compound; functional; shortest nearest-neighbor distance across the interface [Å]; interface dipole barrier [eV]
PdCu3 (111) (Pm-3m) grown on Na2Te (111) (Fm-3m); r2SCAN+rVV10; 2.78; 2.46
ScRh3 (111) (Pm-3m) grown on AlN (11-20) (P6_3mc); r2SCAN+rVV10; 2.13; 0.0802
Pm-3m FeCo(110) on R-3m CuAlO2(01-12); r2SCAN+rVV10; 2.08; 1.06
HfC (100) (Fm-3m) grown on ZnF2 (100) (P4_2/mnm); r2SCAN+rVV10; 2.00; -0.948